crystal; space group; case; experiment; method; remark; result
TiRh2; Cmmm; (001)-plane biaxial strain: +0.5%; -; PBEsol; -; volume 14.1 Å³/atom
CoPt2Ni; P2/m; -; -; HSE12; -; "longitudinal speed of sound in a polycrystal 4.727 km/s; transverse speed of sound in a polycrystal 2.597 km/s; elastic Debye temperature 359.7 K"
ZnHfN2; I-42d; -; -; HSE06; -; theoretical smallest direct gap 3.827 eV
GaAlN2; Pmc21; -1% biaxial strain in the (001) plane; -; HSE06; -; theoretical band gap 4.51 eV
TePI; P3m1; -; -; SCAN+rVV10; -; theoretical band gap 0.82 eV
TiMo2Si2C5; P3m1; -; -; r2SCAN-L; -; formation energy 0.03 eV/atom
CoPdAg2In; P3m1; (0001)-plane biaxial strain: +1.6%; -; MACE-MPA-0 (machine-learned potential); -; "energy relative to the unstrained cell 4.366 meV/atom; mean in-plane stress, positive in tension 2.337 GPa"
SrY2Ag2Au; I4mm; -; -; MACE-MPA-0 (machine-learned potential); -; formation energy -0.49 eV/atom
ZnSiP2; Pna21; -; -; PBEsol; -; volume 18.7 Å³/atom
Ga2NSb; Pmc21; at 8 GPa; -; SOGGA; -; volume 17.0 Å³/atom
MgO; I4/m; -; MgO (periclase, Fm-3m): density = 3.6 g/cm³ (298 K); PBEsol; -; "density 2.364 g/cm³; mean distance to the nearest neighbour 1.931 Å; lattice constant a 8.110 Å; lattice constant c 3.443 Å; mean distance from the Mg site to its 4 nearest neighbours 1.980 Å"
Mg2Zn4S3Se3; P2/m; -; -; r2SCAN+D3(BJ); doubtful: it includes the strain energy of another functional's geometry; formation energy -0.93 eV/atom